We ran r2SCAN+rVV10 on neutral hydrogen in an interstitial position (H_i) in Mg1 Ni1 Sc2 [P4/mmm, tetragonal] (32-atom supercell) and found that its near-Fermi-level density of states (DOS, window half-width ≈ 0.4 eV) is 0.667 states/eV per atom.
When tungsten incorporated on the hafnium sublattice (W_Hf) (site 1 of 2) in Ca1 Hf4 S8 [R-3m, rhombohedral] (sublattice concentration 1/8) is calculated with GGA-PBEsol, the near-Fermi-level density of states (DOS, window half-width ≈ 0.4 eV) is 0.313 states/eV per atom.
When silicon incorporated on the gallium sublattice (Si_Ga) in C1 Ga6 Ta10 [P-31m, trigonal] (sublattice concentration 1/12) is calculated with HSE06 hybrid DFT, the near-Fermi-level density of states (DOS, window half-width ≈ 0.4 eV) is 0.339 states/eV per atom.
We ran HSE06 hybrid DFT on C1 Hf1 Ru1 W1 [P-6m2, hexagonal] and found that its near-Fermi-level density of states (DOS, window half-width ≈ 0.4 eV) is 0.402 states/eV per atom.
We ran HISS on Li substituting for Cu in Ca2CuO3 [Immm] (1 in 5) and found that its near-Fermi-level density of states (DOS, window half-width ≈ 0.4 eV) is 0.095 states/eV per atom.
When As1 Bi3 Se2 [C2/c, monoclinic] is calculated with MGGAC, the near-Fermi-level density of states (DOS, window half-width ≈ 0.4 eV) is 0.541 states/eV per atom.
When a neutral hafnium-site vacancy (V_Hf) (12-fold site) in Fe1 Hf6 Ni1 [C2/m, monoclinic] (32-atom supercell) is calculated with HSE06 hybrid DFT, the near-Fermi-level density of states (DOS, window half-width ≈ 0.4 eV) is 0.678 states/eV per atom.
We ran SG4 on Ba2Au [I41/amd] and found that its near-Fermi-level density of states (DOS, window half-width ≈ 0.4 eV) is 0.878 states/eV per atom.